Calculated properties

compound & space group & system & theory & remark & result \\
\hline
Rh5Ni4 & No. 139 & - & GGA-PBEsol & - & bulk modulus B_0 252 GPa \\
PbSnSe2 & No. 166 & - & HSE06 & - & calculated minimum direct band gap 0.214 eV \\
AgCu3 & Imma & (110) surface, 7.9 Å film & GGA-PBEsol & - & DOS near E_F (about ±0.2 eV) 0.351 states/eV per atom \\
AgCuAl3 & No. 164 & (11-20) surface, d_slab = 8.4 Å & GGA-PBEsol & - & DOS near E_F (about ±0.2 eV) 0.339 states/eV per atom \\
AuIn & - & (001)-cut slab, thickness ~13 Å, Sn replacing the outermost In atoms & LDA & - & work function 4.70 eV \\
Mg2Cd3Se2Te3 & Imm2 & neutral Te vacancy (next to 4 Mg), 30-atom cell, from the pure elements & GGA-PBEsol & - & E_form 3.27 eV \\
LaAgGa2Al & No. 119 & - & GGA-PBEsol & - & DOS near E_F (about ±0.4 eV) 0.275 states/eV per atom \\
TaNb5C3 & No. 146 & neutral Nb-on-Ta antisite defect, 36-site supercell & GGA-PBEsol & doubtful: the average over energy may be far from the value at the Fermi level itself, and can even change the other way & DOS near E_F (about ±0.4 eV) 0.487 states/eV per atom \\
BaScCuTe3 & P21/m & - & r²SCAN+D3(BJ)-ATM+SOC & - & calculated minimum direct band gap 0.326 eV \\
Co2CuAl3 & No. 123 & (110) surface, d_slab = 4.0 Å & r²SCAN & - & magnetic moment per atom 0.40 Bohr magnetons per atom \\
RuRh2Co2Al5 & No. 8 & Ge replacing Al (next to 6 Al, 3 Co, 4 Rh and 1 Ru), on 1 of 15 sublattice sites & HSE06 & - & substitutional energy 1.30 eV \\
W3MoS4Te4 & No. 8 & two-dimensional (2D) nanosheet, layer count 2 & optB88-vdW & - & cleavage energy 0.35 J m⁻² \\
MgAuZn2 & No. 119 & (100) surface, d_slab = 12.2 Å & GGA-PBEsol & - & DOS near E_F (about ±0.2 eV) 0.280 states/eV per atom \\
TiNb2Mo6 & No. 2 & (010) surface, d_slab = 13.3 Å & HSE06 & - & DOS near E_F (about ±0.2 eV) 0.615 states/eV per atom \\
Cu2Ti3O8 & No. 12 & - & r²SCAN+D3(BJ) & not the ground state & max. atomic spin moment m_s 0.682 μ_B \\
BaV2F12 & No. 1 & two-dimensional (2D) nanosheet, layer count 2 & r²SCAN+D3(BJ) & - & electron affinity 6.93 eV \\
ScHfPt6 & No. 123 & neutral Pt monovacancy (next to 4 Hf and 8 Pt), 32-atom supercell, elemental reference states & r²SCAN & doubtful & E_form 2.13 eV \\
K2In3 & No. 139 & - & LDA & doubtful: the gap is so narrow that the bands may be crossed or inverted & calculated bandgap energy 0.11 eV \\
Be2Ru & P63/mmc & (10-10) surface, 11.2 Å film & HSE06 & doubtful: it includes the strain energy of another functional's geometry & γ_surf 3.10 J m⁻² \\
YNi3Cu9 & No. 2 & Pt replacing Cu (next to 10 Cu, 3 Ni and 1 Y), on 1 of 18 sublattice sites & r²SCAN & - & DOS near E_F (about ±0.4 eV) 0.509 states/eV per atom \\
Sr3Pd2Al9 & No. 71 & - & r²SCAN+D3(BJ)-ATM+SOC & - & formation energy from the elements -0.43 eV per atom \\
LaO2 & No. 2 & (100) surface, d_slab = 8.8 Å & r²SCAN & - & DOS near E_F (about ±0.2 eV) 0.625 states/eV per atom \\
InAlAsSb & No. 8 & - & AM05 & - & calculated E_LUMO − E_HOMO 0.020 eV \\
Mg2Al2S3Te2 & P-3m1 & - & rVV10 & - & bulk modulus B_0 37 GPa \\
Mg2Zr2PdPt3 & No. 44 & - & r²SCAN & - & average volume per atom 17.8 Å3/atom \\
Pd2B & No. 58 & C replacing B, on 1 of 8 sublattice sites & HSE06 & - & substitutional energy 2.11 eV \\
Hf3TiSe8 & No. 10 & - & r²SCAN+D3(BJ)-ATM & - & DOS near E_F (about ±0.4 eV) 0.104 states/eV per atom \\
ScAgZrSe4 & No. 74 & Te replacing Se (next to 1 Ag, 2 Sc and 1 Zr), on 1 of 32 sublattice sites & r²SCAN+rVV10 & - & calculated largest gap near E_F 0.437 eV; calculated E_LUMO − E_HOMO 0.437 eV \\
W2Mo2Co & No. 8 & - & r²SCAN & - & cell length a 9.792 Å; unit-cell edge length b 3.130 Å; cell length c 6.923 Å; density ρ 13.69 g cm⁻³; mean nearest-neighbour distance 2.657 Å; conventional unit cell angle β 135.0 deg \\
Ti2SnS2SeTe3 & P1 & - & rev-vdW-DF2 & - & DOS near E_F (about ±0.4 eV) 0.473 states/eV per atom; formation energy referenced to the R3 phases of Ti3S2SeTe3 and Sn3S2SeTe3 26.82 meV per atom \\
HfTi2CrC4 & No. 12 & - & r²SCAN & - & average volume per atom 10.4 Å3/atom \\
Hf2AgPdCu2 & No. 139 & - & HSE06 & - & average volume per atom 16.5 Å3/atom \\